Calculated properties

r2SCAN predicts that an In atom (neighbours O at 2.12, 2.15, 2.21, 2.22, 2.27 and 2.27 Å; nearest metal Ga at 2.99 Å; 4.83 Å from the defect) at an O vacancy (charge +1; the missing O was bonded to 2 Ga and 1 Zn; nearest metals Ga at 1.6 Å, Zn at 2.6 Å, Ga at 2.7 Å, Ga at 2.9 Å and Ga at 3.1 Å) in a-InGaZnO (In:Ga:Zn = 1:2:1) (remark: a learned potential made the glass; this form is never the stable one in HSE06) has a spin-up minus spin-down s-electron count in the atomic PAW sphere of 0.002 electrons, a p-orbital spin population in the atom's PAW sphere of 0.001 electrons and an on-site d spin population (PAW sphere) of 0.001 electrons.

r2SCAN predicts that an O atom (bonded to 1 In, 1 Ga and 2 Zn; 3.79 Å from the defect) at interstitial H (charge +1; as a hydroxyl; nearest metals Ga at 2.5 Å, In at 2.5 Å, In at 2.6 Å, Ga at 2.7 Å and In at 2.8 Å) in a-InGaZnO (In:Ga:Zn = 4:2:3) (remark: such values missed their lab check; a learned potential made the glass) has a ¹⁷O quadrupolar coupling constant C_Q of 2.82 MHz and an asymmetry parameter η of the electric field gradient tensor of 0.30.

optB86b-vdW on r²SCAN geometries gives a Co_Al center in copper dialuminide (CuAl₂) [I4/mcm] (rich limits from the elemental reference phases or the onset of spontaneous vacancy formation, neglecting secondary compound phases) (remark: not checked against measurements) a heat of solution of bulk cobalt at the Cu-rich limit of 0.54 eV and a heat of solution of bulk cobalt at the Al-rich limit of 0.78 eV.

RPBE//rev-vdW-DF2 gives the reaction Ni(CH3NC(CH3)NCH2)(Me-amd)* → Ni(Me-amd)* + CH3NC(CH3)NCH2* on Ni-terminated δ-Ni2Si(100) (axes b < a < c) (Me-amd: N,N'-dimethylacetamidinate) an activation barrier relative to the adsorbed reactant of 0.03 eV.

HSE06 gives an Al_Zn center in dizinc stannate (Zn₂SnO₄) [P4₁22] (lattice site of multiplicity 4 and Wyckoff letter a, bonded to 6 O, bond lengths averaging 2.13 Å) a nearest-neighbour Al–O distance, charge state +1 of 1.91 Å and an off-center displacement of Al (charge state +1) of 0.06 Å.

transition-state theory on PBE0-D3(BJ) predicts that the gas-phase reaction As(OiPr)3 + H2O → As(OH)(OiPr)2 + iPrOH (remark: not checked against measurements; the barrier from the reactants' complex may be much higher) has a base-10 logarithm of the per-molecule reaction rate in s⁻¹ at 200 °C and p(co-reactant) = 100 Pa of -8.3, a base-10 logarithm of the per-molecule reaction rate in s⁻¹ at 300 °C and p(co-reactant) = 100 Pa of -6.5 and a base-10 logarithm of the per-molecule reaction rate in s⁻¹ at 400 °C and p(co-reactant) = 100 Pa of -5.3.

HSE06 (partly with r²SCAN force constants) + T-matrix and Boltzmann transport gives an Ir_Si center in diamond cubic elemental silicon [Fd3̄m] (charge state +1, free-carrier scattering neglected) (remark: the same calculation in r2SCAN missed its lab check on dopants that give free carriers; from a small supercell, whose images affect the defect strongly) a lattice thermal conductivity at 300 K for a defect concentration of 1 × 10¹⁷ cm⁻³ of 172 W/(m·K), a phononic thermal conductivity at 300 K with 1 × 10¹⁸ defects per cubic centimeter of 161 W/(m·K), a lattice thermal conductivity (LTC) with 1 × 10^19 defects/cm^3 at T = 300 K of 125 W/(m·K) and a lattice contribution to the thermal conductivity at 300 K with 1 × 10²⁰ defects per cm³ of 60.4 W/(m·K).

rev-vdW-DF2//r²SCAN+rVV10 predicts that the reaction Si-H* + MoOCl4 → Si-Cl* + MoHOCl3 on H-terminated 4H-SiC(0001) (one H per surface Si atom) (surface cell area 0.98 nm²) (remark: r2SCAN+rVV10 missed its lab check on barriers; on the hexagonally stacked one of this polytype's two terraces) has a transition-state energy relative to the separated reactants of 1.42 eV.

rev-vdW-DF2 gives a single Cu atom adsorbed on monolayer MoSe₂ (remark: the same calculation in r2SCAN+rVV10 missed its lab check on metal adatoms) an energy of adsorption from the free atom (negative for stable adsorption) of -1.250 eV.

rev-vdW-DF2 predicts that BH adsorbed on Ru(101̄1) (supercell area of 0.93 nm²) has a mean reaction energy per adsorbate for forming the adlayer from BH₃(g) and H₂(g), at 17.3 nm⁻² of -1.94 eV, a mean reaction energy per adsorbate for forming the adlayer from BH₃(g) and H₂(g), at 22.7 nm⁻² of -1.67 eV and a mean reaction energy per adsorbate for forming the adlayer from BH₃(g) and H₂(g), at 23.8 nm⁻² of -1.61 eV.

PW6B95-D3(BJ)//ωB97X-D3(BJ) gives the homogeneous gas-phase protolytic reaction between SiH(CH₃)₃ and N₂H₄ producing Si(CH₃)₃(NHNH₂) and H₂ an enthalpy change from reactants to products at 298 K of -47.0 kJ mol⁻¹.

transition-state theory on rev-vdW-DF2//r²SCAN+rVV10 gives the reaction O-H* + MoO2Cl2 → O-MoO2Cl* + HCl at a full inhibitor layer of butylphosphonic acid (bound by BuPO3H2 + OH* → PC4H10O3* + H2O; 0.7 per nm²) on methylated a-SiO₂ (SiOCH model) with 2.8 Si-CH₃ and 1.4 OH per nm² (A = 1.45 nm², P = 10 Pa) (remark: not checked against measurements; an unconfirmed saddle; one patch of a glass that a learned potential made; the slab may have a lower form; with estimated vibrations) a base-10 logarithm of the unimolecular rate constant from the adsorbed state in s⁻¹ at 400 °C of 1.6.

transition-state theory on optB88-vdW//r²SCAN+rVV10 gives the reaction Hf(NMe2)4 → C8H23HfN4* + H* (by C-H scission; Hf(NMe2)4 = tetrakis(dimethylamido)hafnium) at a full inhibitor layer of 1,3-dimethylimidazol-2-ylidene (bound by IMe → C5H7N2* + ½ H2; 3.4 per nm²) on pristine W(110) (A = 1.48 nm², P = 10 Pa) (remark: not checked against measurements; with estimated vibrations) an Arrhenius activation energy of the reaction from the adsorbed state at 250 °C of 1.46 eV, a base-10 logarithm of the unimolecular rate constant from the adsorbed state in s⁻¹ at 250 °C of -5.6, a log10(k_rev/s⁻¹) at 250 °C of 6.3 and a log10 γ (γ = reaction probability per collision) at 250 °C of -17.3.

HSE06 on r²SCAN geometries predicts that an O atom (bonded to 2 In and 2 Zn; 2.74 Å from the defect) at an O vacancy holding two H (charge 0; as two H on metals; the missing O was bonded to 3 In and 1 Ga; nearest metals Ga at 1.7 Å, In at 2.1 Å, In at 2.3 Å, In at 2.6 Å and Zn at 3.4 Å) in amorphous InGaZnO4 (remark: such values missed their lab check; a learned potential made the glass) has a ¹⁷O quadrupolar coupling constant C_Q of 3.64 MHz.

scalar-relativistic PBE0 predicts that an isolated neutral Sn–W atom pair (lowest unrestricted SCF solution located) (remark: unlike r2SCAN's) has a number of spin-up minus spin-down electrons with the atoms 1.2 Å apart of 0.00 and a number of spin-up minus spin-down electrons with the atoms 1.6 Å apart of 2.

r2SCAN predicts that a N_O center in cubic indium sesquioxide (charge 0, C1 symmetry, atom: the defect's N, with 4 In as neighbours) has a maximum eigenvalue of the atom's 3×3 on-site Hessian block (all other atoms frozen) of 18.4 eV/Å², a self-force constant along the middle principal axis with the rest of the lattice frozen of 10.2 eV/Å² and a self-force constant along the softest principal axis with the rest of the lattice frozen of 6.41 eV/Å².

HSE06 predicts that an As_W center in tungstic oxide (WO₃) [P2₁/c] (remark: the carriers may be the host's own; a charge may not be stable; the host's gap is unsure; not checked against measurements) has a (3+/2+) CTL above the VBM of 0.96 eV and a (3+/2+) CTL below the CBM of 2.15 eV.

r²SCAN-D4//ωB97X-D3(BJ) predicts that gas-phase I⁺ formation via e⁻ + BI → B + I⁺ + 2e⁻ (remark: not checked against measurements) has a thermodynamic energy threshold E_thr at 0 K of 13.86 eV.

PBEsol + Landauer transport gives N at the [11̄0]-tilt Σ3 (112) coherent twin boundary in body-centered cubic Mo (interstitial segregant, 1.37 atoms/nm² of boundary) (remark: the same calculation in r2SCAN missed its lab check on pure metals' clean boundaries) a solute-induced increase in specific grain boundary resistance of 0.055 fΩ m², a RA of 0.697 fΩ m², a R̄ of 46.4 % and a G/A (Landauer) of 0.6654 ×10¹⁵ S/m².

HSE06 on r²SCAN geometries gives an In atom (neighbours O at 2.12, 2.14, 2.15 and 2.23 Å; nearest metal Zn at 3.12 Å; 2.04 Å from the defect) with the most spin in its sphere at an O vacancy (charge +1; the missing O was bonded to 2 In and 1 Zn; nearest metals Zn at 2.0 Å, In at 2.0 Å, In at 2.0 Å, In at 3.6 Å and Zn at 3.6 Å) in a-InZnO (In:Zn = 2:1) (remark: a learned potential made the glass; the structure isn't a minimum in HSE06; it may ionize in a larger cell; this form is never the stable one in HSE06) a spin-up minus spin-down s-electron count in the atomic PAW sphere of 0.153 electrons, a p-orbital spin population in the atom's PAW sphere of 0.088 electrons and an on-site d spin population (PAW sphere) of 0.003 electrons.

PBEsol predicts that polar orthorhombic (Pca21) HfO2 with Se on 6.25% of the anion sites (Pbcm-mediated uniform switching, O displaced through the metal planes, Hf₃₂O₆₀Se₄ supercell, no external stress) (remark: the same calculation in r2SCAN+rVV10 missed its lab check; real films switch at far lower fields) has a forward-switching intrinsic Ec, from the steepest gradient of the energy–polarization path of 10.1 MV/cm and an intrinsic coercive field from the maximum slope of the switching path, backward of 10.3 MV/cm.

r²SCAN+rVV10 predicts that the band of the scissor of NH2 bonded to Ga (mixed with the antisymmetric deformation of NH3 bonded to Ga; the 2nd highest in wavenumber of 4 such; 3 modes per cell) on GaN(0001) slab with its topmost Ga atoms present as 75% Ga–NH₂ and 25% Ga–NH₃ (1.0 nm² surface cell) (remark: the slab has an unscreened polarization field) has a contrib. of named motion to band of 79 %.

a collision-limit estimate on r²SCAN-D4//PBE0-D3(BJ) gives the gas-phase reaction WBr3 → WBr2 + Br (remark: not checked against measurements; a ground state's spin is unsure) a log10 k∞ (s⁻¹), upper bound, 200 °C of -23.9, a log10 k∞ (s⁻¹), upper bound, 300 °C of -16.8 and a log10 k∞ (s⁻¹), upper bound, 400 °C of -11.7.

r2SCAN predicts that fluorine interstitial (F_i) in a-In-Ga-Zn-O with In:Ga:Zn = 2:3:1 (total charge -1, fluoride configuration, first shell of F: 3 In at 2.08, 2.14 and 2.63 Å) (remark: a learned potential made the glass) has a highest harmonic wavenumber of the defect with the host atoms frozen of 449 cm⁻¹ and a Bader charge of that F of -0.80 e.

transition-state theory on optB88-vdW//r²SCAN+rVV10 gives H2 adsorbed on a full inhibitor layer of butanethiol (bound by BuSH + OH* → C4H9S* + H2O; 3.0 per nm²) on hydroxylated (1̄11) surface of monoclinic ZrO₂, with 4.5 bridging OH groups per nm² (A = 1.33 nm², P = 10 Pa) (remark: r2SCAN+rVV10 missed its lab check on layers' densities and losses; the reference surface relaxed to a lower form) a log10 θ_mol,eq (fractional, non-reactive) at 250 °C of -9.4.

HSE06 gives Au on C's site in C [Fd-3m] (charge -1, 2 unpaired electrons) (remark: rough, as its spin state depends on the k-points) an on-site spring constant k_min of gold in the most compliant direction of 38.5 eV/Å², a middle eigenvalue of the on-site force-constant matrix of Au of 38.5 eV/Å² and a largest eigenvalue of the on-site force-constant matrix of Au of 49.7 eV/Å².

PBEsol on rescaled r²SCAN geometries predicts that the V_Ta–H complex in Ta₂AlC [P6₃/mmc] (1 Al and 2 Ta around the hydrogen atom) (remark: not checked against measurements) has an interstitial H–vacancy binding energy without zero-point correction (positive = attractive) of 0.34 eV and a H–vacancy binding energy (relative to interstitial H, positive for attraction, with r2SCAN ZPE correction) of 0.28 eV.

scalar-relativistic r²SCAN predicts that an isolated neutral V–Zn atom pair (lowest unrestricted SCF solution located) has a number of spin-up minus spin-down electrons with the atoms 0.25 Å apart of 3, a number of spin-up minus spin-down electrons with the atoms 0.3 Å apart of 3, a number of spin-up minus spin-down electrons with the atoms 0.35 Å apart of 3, a number of spin-up minus spin-down electrons with the atoms 0.4 Å apart of 3, a number of spin-up minus spin-down electrons with the atoms 0.45 Å apart of 1 and a number of spin-up minus spin-down electrons with the atoms 0.5 Å apart of 3.

r²SCAN+rVV10 predicts that an inhibitor layer of butanal (bound by butanal → C4H7O* + H*) on bare C54-TiSi2(001) (1.57 nm² cell) (remark: this method missed its lab check on layers' densities and losses; the slab has a lower form) has a ΔE_rxn per added molecule, 3.8 → 4.5 nm⁻² of -0.52 eV.

ωB97M-V//ωB97X-D3(BJ) gives gaseous AlH3(NHMe2) (name: (dimethylamine)trihydridoaluminium) a contribution of hydrogen 1s atomic orbitals to the molecular orbital that loses an electron on vertical ionization of 70 %, a contribution of aluminum 3p atomic orbitals to the molecular orbital that loses an electron on vertical ionization of 26 %, a proportion of the orbital vacated on vertical ionisation lying outside the occupied shells of the free atoms of 4 % and a root-mean-square orbital radius r_rms of the electron removed by vertical ionization of 1.7 Å.

transition-state theory on optB88-vdW//r²SCAN+rVV10 predicts that the reaction SiMe3(NMe2) → SiMe3* + NMe2* (SiMe3(NMe2) = (dimethylamino)trimethylsilane) on bare TiN(100) (1.16 nm² cell, gas at 10 Pa) (remark: r2SCAN+rVV10 missed its lab check on sticking probabilities; with estimated vibrations) has a base-10 logarithm of the unimolecular rate constant from the adsorbed state in s⁻¹ at 250 °C of 0.8.

PBE0-D3(BJ)//ωB97X-D3(BJ) gives the gas-phase electron–ReOCl₃ collision process yielding the ReOCl₂⁺ fragment ion, a neutral Cl atom and 2 free electrons (remark: not checked against measurements; a ground state's spin is unsure) a thermodynamic energy threshold E_thr at 0 K of 12.17 eV.